According to DFT-r2SCAN, Zr2PdH2 (space group I4/mmm) has a formation enthalpy of -0.59 eV/atom.
According to DFT-PBEsol, Au2HfAl (space group Fm-3m) has a formation enthalpy of -0.54 eV/atom.
At the DFT-r2SCAN level, marcasite-type FeP2 shows a formation enthalpy of -0.43 eV/atom. Measurements on it find a formation enthalpy of -192 kJ/mol (298 K).
According to DFT-HSE06, Li2GeO3 (space group Cmc21) has a formation enthalpy of -2.04 eV/atom.